{"formula": "monoclinic ordered AgSbS1.5Te1.5", "sg": "Cm, #8", "xc": "MACE-MPA-0 (machine-learned potential)", "lowest optical phonon at the zone centre (negative if imaginary) [cm⁻¹]": -26.38}
{"formula": "orthorhombic ZrTaTi2Si4 (zirconium tantalum titanium silicide)", "sg": "Pmmm, #47", "xc": "PET-MAD-S 1.6 (machine-learned potential)", "lowest optical phonon at the zone centre (negative if imaginary) [cm⁻¹]": -102.8}
{"formula": "trigonal ordered AlP0.5As0.5", "sg": "P3m1, #156", "xc": "DFT-r2SCAN", "lowest optical phonon at the zone centre (negative if imaginary) [cm⁻¹]": 52.57, "mean electronic relative permittivity": 7.762, "long-wavelength refractive index (mean over directions)": 2.786, "birefringence (extraordinary less ordinary index)": 0.000}
{"formula": "monoclinic ordered Ta0.5Nb0.5P", "sg": "Pc, #7", "xc": "PET-OMat-S+D3(BJ) (machine-learned potential)", "lowest optical phonon at the zone centre (negative if imaginary) [cm⁻¹]": 132.6}